Calculated properties

Task: estimate the hybrid DFT (HSE06) result for a neutral Li interstitial in Ba6Os2N6O in R-3 (30-atom cell).
Answer: total spin moment per cell 1.003 Bohr magnetons and largest single-site spin moment (m_max) 0.409 Bohr magnetons

Task: estimate the DFT (r2SCAN) result for a neutral Ge-on-Ir antisite in TiMnIrGe in F-43m (32-atom cell).
Answer: total spin moment per cell 1 Bohr magnetons and largest single-site spin moment (m_max) 0.295 Bohr magnetons

Task: estimate the DFT (PBEsol) result for the K_{Y} defect in M-yttrium tantalate (1/8 substitution) (remark: doubtful: the moment doesn't fit the electron count, so bands are partly filled on this k-mesh).
Answer: total spin moment per cell 1.833 Bohr magnetons and largest single-site spin moment (m_max) 0.128 Bohr magnetons

Q: What does EV93 give for the Pb_{Li} defect (site 2 of 5) in WLi₄O₅ in P-1 (1/16 substitution)?
A: The total spin moment per cell is 0.995 Bohr magnetons and the largest single-site spin moment (m_max) is 0.209 Bohr magnetons.

Task: estimate the rVV10 result for the neutral Cuᵢ defect in Mn₂GeI₆ in P-31m (supercell of 27 atoms) (remark: not the ground state).
Answer: total spin moment per cell 29 Bohr magnetons and largest single-site spin moment (m_max) 4.489 Bohr magnetons

Q: What does HLE16 give for the P_{Zn} defect in zinc tungstate in P2/c (1/8 substitution)?
A: The total spin moment per cell is 1.002 Bohr magnetons and the largest single-site spin moment (m_max) is 0.911 Bohr magnetons.

Task: estimate the TASK result for the neutral V_{Br} defect (site 1 of 2) in AgNa₂SbBr₆ in R3 (supercell of 40 atoms).
Answer: total spin moment per cell 0.997 Bohr magnetons and largest single-site spin moment (m_max) 0.389 Bohr magnetons

Task: estimate the DFT (PBEsol) result for Re substituting for Ag in chalcopyrite AgAlS2 in I-42d (1 in 8).
Answer: total spin moment per cell 2 Bohr magnetons

Task: estimate the SOGGA11 result for the neutral Feᵢ defect in FeRaTeO₆ in P312 (supercell of 27 atoms).
Answer: total spin moment per cell 12.07 Bohr magnetons and largest single-site spin moment (m_max) 3.211 Bohr magnetons

Task: estimate the DFT (PBEsol) result for the N_{O} defect (site 2 of 3) in BaO₆Cl₂ in Fdd2 (1/24 substitution).
Answer: total spin moment per cell 1 Bohr magnetons and largest single-site spin moment (m_max) 0.299 Bohr magnetons

Q: What does DFT (r2SCAN) give for Re substituting for Mn in Rb2NaMnO4 in P21/m (1 in 4)?
A: The total spin moment per cell is 6 Bohr magnetons and the largest single-site spin moment (m_max) is 1.552 Bohr magnetons.

Task: estimate the DFT (LDA) result for the Hf_{La} defect (site 2 of 2) in α-W₂La₂O₉ (1/4 substitution).
Answer: total spin moment per cell 0.999 Bohr magnetons and largest single-site spin moment (m_max) 0.446 Bohr magnetons

Task: estimate the DFT (PBEsol) result for a neutral Cs vacancy in Cs2N3Br in P4/mbm (24-atom cell).
Answer: total spin moment per cell 1 Bohr magnetons and largest single-site spin moment (m_max) 0.060 Bohr magnetons

Q: What does r2SCAN+rVV10 give for the neutral V_{Mn} defect in cesium manganese bromide in P6₃/mmc (supercell of 30 atoms) (remark: not the ground state)?
A: The total spin moment per cell is 23 Bohr magnetons and the largest single-site spin moment (m_max) is 4.575 Bohr magnetons.

Task: estimate the HSE12 result for Sb substituting for Te (site 2 of 4) in Cd5Hg3Se2Te6 in Pmm2 (1 in 12) (remark: doubtful).
Answer: total spin moment per cell 0.000 Bohr magnetons and largest single-site spin moment (m_max) 0.000 Bohr magnetons

Q: What does EV93 give for the Bi_{Sr} defect in orthorhombic strontium zirconate in Pnma (1/8 substitution)?
A: The total spin moment per cell is 0.997 Bohr magnetons and the largest single-site spin moment (m_max) is 0.443 Bohr magnetons.